Within DFT-LDA, neutral interstitial Li (Li_i) in rhombohedral VY6O12 in #148 (38-atom cell) is found to have an electronic density of states near the Fermi level (within about 0.4 eV) of 0.501 states/eV per atom.
Within r2SCAN+SOC, Ca3MgAg2 in P4/mmm is found to have an electronic density of states near the Fermi level (within about 0.4 eV) of 0.694 states/eV per atom.
Within r2SCAN meta-GGA, a neutral Pt vacancy (site 1 of 4) in Pt2Cu in P3m1 (36-atom cell) is found to have an electronic density of states near the Fermi level (within about 0.4 eV) of 0.784 states/eV per atom.
Within GGA-PBEsol, Zn at the Pd position (Zn_Pd) (site 4 of 5) in tetragonal InPd12Sc3 in #123 (4.17% Zn) is found to have an electronic density of states near the Fermi level (within about 0.4 eV) of 0.555 states/eV per atom.
Sr substituting for Ba in Ba3MnN3 in P63/m (1 in 12) was studied in optB88-vdW, where its electronic density of states near the Fermi level (within about 0.4 eV) equals 0.468 states/eV per atom, its spin polarisation near the Fermi level equals 49.84 % and its maximum local spin moment equals 0.889 Bohr magnetons.
N at the C position (N_C) in hexagonal InNb4C2Se in #187 (25% N) was studied in r2SCAN meta-GGA, where its electronic density of states near the Fermi level (within about 0.4 eV) equals 0.458 states/eV per atom.
Zn at the Mg position (Zn_Mg) (site 1 of 2) in rhombohedral RhMg2Sr in #160 (1 in 16) was studied in GGA-PBEsol, where its electronic density of states near the Fermi level (within about 0.4 eV) equals 0.495 states/eV per atom.
Within HSE06 hybrid DFT, orthorhombic Sn8La2Mg in #65 is found to have an electronic density of states near the Fermi level (within about 0.4 eV) of 0.443 states/eV per atom.
Pb at the Ag position (Pb_Ag) in tetragonal SnMnAg2S4 in #121 (1 in 8) was studied in GGA-PBEsol, where its electronic density of states near the Fermi level (within about 0.4 eV) equals 0.163 states/eV per atom, its spin polarisation near the Fermi level equals -36.27 %, its total magnetic moment per cell equals 19.02 Bohr magnetons and its maximum local spin moment equals 3.937 Bohr magnetons.
Within HSE06 hybrid DFT, hexagonal Ni3Ru7 in #187 (remark: doubtful: the cell isn't fully relaxed) is found to have an electronic density of states near the Fermi level (within about 0.4 eV) of 0.578 states/eV per atom, a spin polarisation near the Fermi level of -8.63 % and a maximum local spin moment of 0.954 Bohr magnetons.
Within OFR2, tetragonal Al4Ni2CoRu in #123 is found to have an electronic density of states near the Fermi level (within about 0.4 eV) of 0.339 states/eV per atom, a spin polarisation near the Fermi level of 5.15 % and a maximum local spin moment of 0.798 Bohr magnetons.
Ti at the Ta position (Ti_Ta) in rhombohedral MoWTaP3 in #146 (1 in 4) was studied in DFT-LDA, where its electronic density of states near the Fermi level (within about 0.4 eV) equals 0.457 states/eV per atom.
Within optB88-vdW, triclinic AsO in #2 is found to have an electronic density of states near the Fermi level (within about 0.4 eV) of 0.132 states/eV per atom.
Within MGGAC, a neutral Au interstitial (Au_i) in trigonal In2Ag3AuNi6 in #156 (36-atom cell) is found to have an electronic density of states near the Fermi level (within about 0.4 eV) of 0.866 states/eV per atom.
Within r2SCAN meta-GGA, a neutral O monovacancy (V_O) (site 6 of 8) in orthorhombic NbHf2TiO8 in #25 (24-atom cell) is found to have an electronic density of states near the Fermi level (within about 0.4 eV) of 0.229 states/eV per atom.
Within HSE12, a neutral Pt-on-Ga antisite (site 2 of 3) in Ba2Pt3PdGa4 in C222 (30-atom cell) is found to have an electronic density of states near the Fermi level (within about 0.4 eV) of 0.382 states/eV per atom.